According to DFT-PBEsol, In_Pd in MgSc₄PdCu₂ (space group No. 166) (1 in 4) has a substitution energy of 1.14 eV. At the OFR2 level, Zr_Ta in Ta₃Zn₂N (space group No. 213) (1 in 12) (remark: doubtful: it includes the strain energy of another functional's geometry) shows a substitution energy of -0.28 eV. According to WC, Bi_Sn in MgTl₂SnS₄ (space group No. 121) (1 in 4) (remark: doubtful: it includes the strain energy of another functional's geometry) has a substitution energy of 1.60 eV. According to DFT-PBEsol, Pb_Au (next to 9 Au and 3 Sn) in zeta′-Au₅Sn (1 in 20) (remark: doubtful) has a substitution energy of 0.56 eV. At the DFT (r2SCAN) level, K_Cs in CsHIF₇ (space group No. 2) (1 in 4) shows a substitution energy of 0.24 eV. At the r²SCAN+rVV10 level, As_Bi in Ba₂BiTaO₆ (space group No. 12) (1 in 4) shows a substitution energy of -0.08 eV. According to r²SCAN+D3(BJ)-ATM+SOC, Mg_In in InAt₃ (space group No. 12) (1 in 8) (remark: doubtful: it includes the strain energy of another functional's geometry) has a substitution energy of -0.91 eV. At the hybrid DFT (HSE06) level, Si substituting for Ga in GaAl2BAs4 (space group R3m) (1 in 4) (remark: doubtful: it includes the strain energy of another functional's geometry) shows a substitution energy of 1.67 eV. According to hybrid DFT (HSE06), P_Se in Hg₂Zn₂SeTe₃ (space group No. 160) (1 in 4) has a substitution energy of 1.73 eV. At the hybrid DFT (HSE06) level, Cr_Sc in wolframite-type scandium tantalate (space group No. 13) (1 in 4) shows a substitution energy of 3.98 eV. At the DFT (r2SCAN) level, Si_As (site 1 of 2) in B₅N₃As₂ (space group No. 8) (1 in 6) shows a substitution energy of -0.59 eV. According to optB86b-vdW, Na_Zr in Hf₂ZrIrAu₂Al₃ (space group No. 38) (1 in 4) (remark: doubtful: it includes the strain energy of another functional's geometry) has a substitution energy of 2.09 eV. According to AM05, Bi_Ge in chalcopyrite zinc germanium arsenide (1 in 8) (remark: doubtful: it includes the strain energy of another functional's geometry) has a substitution energy of 1.18 eV. At the r²SCAN+rVV10 level, S_Te (site 2 of 4) in GeBi₄Te₇ (space group No. 164) (1 in 21) shows a substitution energy of -0.14 eV. At the DFT-PBEsol level, Cu_Mg in barium magnesium fluoride (BaMgF₄) (space group No. 63) (1 in 4) shows a substitution energy of 6.17 eV. According to hybrid DFT (HSE06), O substituting for S (next to 6 Sr) in Sr4PbS5 (space group I4/mmm) (1 in 25) (remark: doubtful: it includes the strain energy of another functional's geometry) has a substitution energy of 0.13 eV. At the WC level, P_Te (site 2 of 2) in ordered ZnS₀.₂Te₀.₈ (space group No. 8) (1 in 12) (remark: doubtful: it includes the strain energy of another functional's geometry) shows a substitution energy of 0.85 eV. At the optB88-vdW level, Cl_Se in PtPdTe₂Se₂ (space group No. 14) (1 in 8) (remark: doubtful: it includes the strain energy of another functional's geometry) shows a substitution energy of -0.50 eV. At the r²SCAN+D3(BJ) level, Ti_Ta (next to 8 Ta) in Ta₈Pt (space group No. 69) (1 in 32) (remark: doubtful: it includes the strain energy of another functional's geometry) shows a substitution energy of 0.16 eV. According to MACE-MPA-0 (machine-learned potential), Ni_Hg in zinc-blende mercury selenide (1 in 16) has a substitution energy of 0.59 eV. According to SOGGA, I substituting for S in KNaS (space group Pnma) (1 in 8) has a substitution energy of 1.38 eV. At the SevenNet-0 (machine-learned potential) level, Zn_Sn in 4H-tin disulfide (1 in 8) (remark: doubtful: it includes the strain energy of another functional's geometry) shows a substitution energy of 1.32 eV. At the hybrid DFT (HSE06) level, Ni substituting for Mn (site 2 of 2) in Mn6GaGe (space group P-6m2) (1 in 18) (remark: doubtful: it includes the strain energy of another functional's geometry) shows a substitution energy of -2.89 eV. At the hybrid DFT (HSE06) level, Sn substituting for In (site 5 of 5) in In5AlAs6 (space group Pm) (1 in 10) (remark: doubtful: it includes the strain energy of another functional's geometry) shows a substitution energy of 1.29 eV. According to hybrid DFT (HSE06), Ir_Co (next to 8 Co, 2 Nb and 2 W) in TiNbWCo₉ (space group No. 38) (1 in 18) has a substitution energy of -1.19 eV. At the DFT (r2SCAN) level, Re_Ti in tetragonal strontium titanate (1 in 8) (remark: doubtful) shows a substitution energy of 5.52 eV. According to hybrid DFT (HSE06), Se_Te in Sc₂MnTeO₈ (space group No. 65) (1 in 4) has a substitution energy of 2.68 eV. At the DFT (r2SCAN) level, Cd substituting for Au (site 1 of 3) in Sr2MgAu4In3 (space group C222) (1 in 12) shows a substitution energy of 0.47 eV. According to PET-MAD-S 1.6+D3(BJ) (machine-learned potential), Br_Se (site 4 of 6) in HfZr₃Se₆Te₂ (space group No. 8) (1 in 24) has a substitution energy of -0.45 eV. According to DFT-PBEsol, Sb_Se (4-fold site) in CsYZnSe₃ (space group No. 63) (1 in 18) has a substitution energy of 2.78 eV. According to hybrid DFT (HSE06), Ga_Si (site 2 of 2) in ordered Ti₅Ge₁.₅Si₁.₅ (space group No. 38) (1 in 6) (remark: doubtful: it includes the strain energy of another functional's geometry) has a substitution energy of 0.92 eV. According to DFT-PBEsol, vanadium replacing titanium (site 2 of 2) in Ti₃SnC (space group No. 12) (1 in 18) has a substitution energy of 0.75 eV.